Simulation summary

crystal	space group	system	method	remark	result
zinc-blende GaAs	F-43m	Be on Ga's site next to a vacancy of As, net spin 1 μB at charge +1 and 0 μB at charge 0, in a metastable form at charge +1 and 0	HISS + one-dimensional multiphonon theory with HSE06 coupling	one charge is never the lowest (negative U); one vibration describes it poorly; such values missed their lab check badly, and real capture can be far faster	direct multiphonon hole capture cross-section at 300 K, charge state 0 3.1e-16 cm²
MgO	Fm-3m	Sn on Mg's site, net spin 1 μB at charge +1 and 0 μB at charge 0	HISS + one-dimensional multiphonon theory with HSE06 coupling	one charge is never the lowest (negative U); from an extrapolated curve; such values missed their lab check badly, and real capture can be far faster	electron trapping cross-section at 300 K, direct multiphonon mechanism, trap charge +1 before capture 1.6e-14 cm²
diamond cubic Si	-	Li-Pt pair (Li_i–Pt_Si), μ_tot(q = +1) = 0 μB, μ_tot(q = 0) = 1 μB	r2SCAN + one-dimensional multiphonon theory with HSE06 coupling	the spin is unsure; from an extrapolated curve; such values missed their lab check badly, and real capture can be far faster	direct multiphonon hole capture cross-section at 300 K, charge state 0 8.1e-17 cm²
wurtzite AlN	P6_3mc, hexagonal	Tc-for-Al substitution (Tc_Al), net magnetization 4 μB (q = 0), 5 μB (q = -1), metastable geometry for q = 0	DD-r2SCAN + one-dimensional multiphonon theory with HSE06 coupling	such values missed their lab check badly, and real capture can be far faster	electron trapping cross-section at 300 K, direct multiphonon mechanism, trap charge 0 before capture 3.7e-22 cm²
h-BN	P6_3/mmc, hexagonal	interstitial H atom (H_i), μ_tot(q = 0) = 1 μB, μ_tot(q = -1) = 0 μB	HISS + one-dimensional multiphonon theory with HSE06 coupling	one charge is never the lowest (negative U); such values missed their lab check badly, and real capture can be far faster	electron trapping cross-section at 300 K, direct multiphonon mechanism, trap charge 0 before capture 4.7e-20 cm²
alpha-quartz GeO2	P3_121, trigonal	N-for-O substitution (N_O), μ_tot(q = +1) = 2 μB, μ_tot(q = 0) = 1 μB	HSE06 + one-dimensional multiphonon theory	the same atoms are lower as another defect; from an extrapolated curve; near or past the s-wave limit, so it only shows fast capture; such values missed their lab check badly, and real capture can be far faster	direct multiphonon hole capture cross-section at 300 K, charge state 0 7.8e-15 cm²; direct multiphonon hole capture cross-section at 150 K, charge state 0 1.2e-14 cm²; direct multiphonon hole capture cross-section at 450 K, charge state 0 5.7e-15 cm²; Cp (300 K, direct multiphonon capture, defect charge q = 0 before capture) 2.9e-08 cm³/s; thermal activation energy of σp near 300 K, hole capture by the defect in charge state 0 -0.02 eV
InGaZnO4	P2/m, monoclinic	O-W pair (O_i–W_In), cation-ordered structure, In site coordinated by 6 O, average distance 2.19 Å, total magnetic moment 1 μB for q = +2 and 0 μB for q = +1, metastable configuration for q = +2	r2SCAN + one-dimensional multiphonon theory with HSE06 coupling	one charge is never the lowest (negative U); one charge would lose its carrier to a band; other routes probably dominate; such values missed their lab check badly, and real capture can be far faster	electron trapping cross-section at 300 K, direct multiphonon mechanism, trap charge +2 before capture 9.1e-16 cm²
alpha-Al2O3	-	vacancy-F pair (V_O–F_O), μ_tot(q = +2) = 1 μB, μ_tot(q = +1) = 0 μB	HSE06 + one-dimensional multiphonon theory	the pair isn't bound at some charges; other routes probably dominate; such values missed their lab check badly, and real capture can be far faster	electron trapping cross-section at 300 K, direct multiphonon mechanism, trap charge +2 before capture 7.3e-23 cm²; electron trapping cross-section at 150 K, direct multiphonon mechanism, trap charge +2 before capture 3e-23 cm²; electron trapping cross-section at 450 K, direct multiphonon mechanism, trap charge +2 before capture 4.9e-22 cm²; Cn (300 K, direct multiphonon capture, defect charge q = +2 before capture) 1.4e-15 cm³/s; apparent activation energy for thermally activated electron capture, from σn(T) near 300 K, capture at charge +2 0.09 eV
wurtzite GaN	P63mc	Li on Ga's site next to interstitial F, net spin 1 μB at charge 0 and 0 μB at charge -1	r2SCAN + one-dimensional multiphonon theory with HSE06 coupling	the same atoms are lower as another defect; such values missed their lab check badly, and real capture can be far faster	electron trapping cross-section at 300 K, direct multiphonon mechanism, trap charge 0 before capture 3.5e-21 cm²
3C-SiC	-	interstitial N atom (N_i), μ_tot(q = +1) = 0 μB, μ_tot(q = 0) = 1 μB	HISS + one-dimensional multiphonon theory with HSE06 coupling	the spin is unsure; such values missed their lab check badly, and real capture can be far faster	direct multiphonon hole capture cross-section at 300 K, charge state 0 2.6e-17 cm²
β-Ga2O3	C2/m, monoclinic	vacancy-S pair (V_Ga–S_O), Ga site with 4 O neighbours at a mean 1.84 Å and O site with 3 Ga neighbours at a mean 1.87 Å, magnetic moment 1 μ_B at q = 0 and 0 μ_B at q = -1	r2SCAN + one-dimensional multiphonon theory with HSE06 coupling	the same atoms are lower as another defect; such values missed their lab check badly, and real capture can be far faster	electron trapping cross-section at 300 K, direct multiphonon mechanism, trap charge 0 before capture 7.2e-17 cm²
monoclinic HfO2	-	Al-Al pair (Al_Hf–Al_Hf), μ_tot(q = +2) = 2 μB, μ_tot(q = +1) = 1 μB	HSE06 + one-dimensional multiphonon theory	the same atoms are lower as another defect; the host also self-traps holes; from an extrapolated curve; such values missed their lab check badly, and real capture can be far faster	direct multiphonon hole capture cross-section at 300 K, charge state +1 1.3e-19 cm²; direct multiphonon hole capture cross-section at 150 K, charge state +1 5.4e-22 cm²; direct multiphonon hole capture cross-section at 450 K, charge state +1 1.6e-18 cm²; Cp (300 K, direct multiphonon capture, defect charge q = +1 before capture) 8.6e-13 cm³/s; thermal activation energy of σp near 300 K, hole capture by the defect in charge state +1 0.18 eV
rutile TiO2	P42/mnm	Ru on Ti's site, net spin 3 μB at charge +1 and 2 μB at charge 0, in a metastable form at charge +1	HISS + one-dimensional multiphonon theory with HSE06 coupling	depends on the cell's size; from an extrapolated curve; other routes probably dominate; depends on where the coupling is taken; such values missed their lab check badly, and real capture can be far faster	electron trapping cross-section at 300 K, direct multiphonon mechanism, trap charge +1 before capture 2.6e-21 cm²
tetragonal SrTiO3	I4/mcm, tetragonal	Cu-for-Ti substitution (Cu_Ti), μ_tot(q = +1) = 0 μB, μ_tot(q = 0) = 1 μB	DD-r2SCAN + one-dimensional multiphonon theory with HSE06 coupling	a lower electronic state was found; depends on the cell's size; may include a distortion of the host itself; such values missed their lab check badly, and real capture can be far faster	direct multiphonon hole capture cross-section at 300 K, charge state 0 3.8e-16 cm²
ordered Hf0.5Zr0.5O2	Pc, monoclinic	interstitial N atom (N_i), μ_tot(q = 0) = 1 μB, μ_tot(q = -1) = 0 μB	HSE06 + one-dimensional multiphonon theory	one vibration describes it poorly; the host also self-traps holes; other routes probably dominate; depends on where the coupling is taken; such values missed their lab check badly, and real capture can be far faster	direct multiphonon hole capture cross-section at 300 K, charge state -1 9.6e-16 cm²; direct multiphonon hole capture cross-section at 150 K, charge state -1 9e-16 cm²; direct multiphonon hole capture cross-section at 450 K, charge state -1 1.5e-15 cm²; Cp (300 K, direct multiphonon capture, defect charge q = -1 before capture) 7.1e-09 cm³/s; thermal activation energy of σp near 300 K, hole capture by the defect in charge state -1 0.02 eV
β-Si3N4	-	P-P pair (P_Si–P_Si), μ_tot(q = 0) = 0 μB, μ_tot(q = -1) = 1 μB	r2SCAN + one-dimensional multiphonon theory with HSE06 coupling	it has rearranged away from the named sites; one charge is never the lowest (negative U); from an extrapolated curve; such values missed their lab check badly, and real capture can be far faster	electron trapping cross-section at 300 K, direct multiphonon mechanism, trap charge 0 before capture 1.4e-16 cm²
c-In2O3	-	Mg-for-In substitution (Mg_In), In site type: 6 × O at mean 2.19 Å, spin polarization 2 μB at q = +1 and 1 μB at q = 0	HSE06 + one-dimensional multiphonon theory	the same atoms are lower as another defect; the host also self-traps holes; from an extrapolated curve; such values missed their lab check badly, and real capture can be far faster	direct multiphonon hole capture cross-section at 300 K, charge state 0 2.1e-15 cm²; direct multiphonon hole capture cross-section at 150 K, charge state 0 1.5e-15 cm²; direct multiphonon hole capture cross-section at 450 K, charge state 0 2.6e-15 cm²; Cp (300 K, direct multiphonon capture, defect charge q = 0 before capture) 1.1e-08 cm³/s; thermal activation energy of σp near 300 K, hole capture by the defect in charge state 0 0.01 eV
m-ZrO2	-	Cu-for-Zr substitution (Cu_Zr), μ_tot(q = -2) = 1 μB, μ_tot(q = -3) = 0 μB	HISS + one-dimensional multiphonon theory with HSE06 coupling	such values missed their lab check badly, and real capture can be far faster	electron trapping cross-section at 300 K, direct multiphonon mechanism, trap charge -2 before capture 1.2e-19 cm²
alpha-quartz SiO2	P3221	vacancy of Si next to interstitial H, net spin 1 μB at charge 0 and 0 μB at charge -1, in a metastable form at charge -1	r2SCAN + one-dimensional multiphonon theory with HSE06 coupling	the carrier changes its orbital on the way; depends on where the coupling is taken; such values missed their lab check badly, and real capture can be far faster	electron trapping cross-section at 300 K, direct multiphonon mechanism, trap charge 0 before capture 1.5e-19 cm²
B4 ZnO	-	Te-for-O substitution (Te_O), net magnetization 0 μB (q = +4), 1 μB (q = +3), metastable geometry for q = +3	DD-r2SCAN + one-dimensional multiphonon theory with HSE06 coupling	the same atoms are lower as another defect; a lower electronic state was found; one charge is never the lowest (negative U); an unsure charge correction; one vibration describes it poorly; from an extrapolated curve; other routes probably dominate; such values missed their lab check badly, and real capture can be far faster	electron trapping cross-section at 300 K, direct multiphonon mechanism, trap charge +4 before capture 1.3e-21 cm²
zinc-blende Si0.5Ge0.5	-	vacancy-P pair (V_Ge–P_Ge), alloy with ordered site occupancy, spin-only moment 1 μ_B at charge state 0, 0 μ_B at charge state -1	HISS + one-dimensional multiphonon theory with HSE06 coupling	the same atoms are lower as another defect; it has rearranged away from the named sites; a lower electronic state was found; the carrier changes its orbital on the way; one vibration describes it poorly; from an extrapolated curve; other routes probably dominate; such values missed their lab check badly, and real capture can be far faster	direct multiphonon hole capture cross-section at 300 K, charge state -1 1.5e-17 cm²
zinc-blende GaP	-	Sb-for-Ga substitution (Sb_Ga), μ_tot(q = 0) = 0 μB, μ_tot(q = -1) = 1 μB	HSE06 + one-dimensional multiphonon theory	such values missed their lab check badly, and real capture can be far faster	electron trapping cross-section at 300 K, direct multiphonon mechanism, trap charge 0 before capture 3e-15 cm²; electron trapping cross-section at 150 K, direct multiphonon mechanism, trap charge 0 before capture 1.7e-15 cm²; electron trapping cross-section at 450 K, direct multiphonon mechanism, trap charge 0 before capture 3.1e-15 cm²; Cn (300 K, direct multiphonon capture, defect charge q = 0 before capture) 5.6e-08 cm³/s; apparent activation energy for thermally activated electron capture, from σn(T) near 300 K, capture at charge 0 0.01 eV
hexagonal La2O3	P-3m1, trigonal	Cu-for-La substitution (Cu_La), μ_tot(q = +2) = 2 μB, μ_tot(q = +1) = 1 μB	HSE06 + one-dimensional multiphonon theory	it has rearranged away from the named sites; the same atoms are lower as another defect; the host also self-traps holes; from an extrapolated curve; such values missed their lab check badly, and real capture can be far faster	direct multiphonon hole capture cross-section at 300 K, charge state +1 9.4e-18 cm²; direct multiphonon hole capture cross-section at 150 K, charge state +1 1.6e-18 cm²; direct multiphonon hole capture cross-section at 450 K, charge state +1 2.1e-17 cm²; Cp (300 K, direct multiphonon capture, defect charge q = +1 before capture) 7.3e-11 cm³/s; thermal activation energy of σp near 300 K, hole capture by the defect in charge state +1 0.06 eV